Computed values

With HSE06, we obtain for the (010) α-SnS surface in #62 (6.0 Å film) an electron affinity (EA) of 4.2 eV. In the lab, SnS (Pnma) shows an electron affinity of 3.65 eV (single crystal, 300 K, XPS and IPES).